{"compound": "reaction Co(iPr-dad)2(g) + 37/2 AlH(CH3)2(g) → CoAl(s) + 35/2 AlH2(CH3)(g) + 21/2 CH3CCH(g) + 4 HCN(g) + 14 H2(g)", "system": "iPr-dad: 1,4-diisopropyl-1,4-diazabutadiene", "method": "r²SCAN+rVV10//rev-vdW-DF2", "remark": "this method missed its lab check, putting depositions too far uphill", "electronic reaction energy [eV]": 45.55, "reaction free energy with each gas at 1 bar (200 °C) [eV]": 23.60, "reaction free energy with each gas at 1 bar (300 °C) [eV]": 20.04, "reaction free energy with each gas at 1 bar (400 °C) [eV]": 16.51}
{"compound": "reaction Mo((CH3)3CN)2Cl2(g) → Mo(s) + 2 CH3C(CH2)CH3(g) + N2(g) + 2 HCl(g)", "method": "r²SCAN+rVV10//rev-vdW-DF2", "remark": "this method missed its lab check, putting depositions too far uphill", "electronic reaction energy [eV]": 3.17, "reaction free energy with each gas at 1 bar (200 °C) [eV]": -0.09, "reaction free energy with each gas at 1 bar (300 °C) [eV]": -0.69, "reaction free energy with each gas at 1 bar (400 °C) [eV]": -1.28}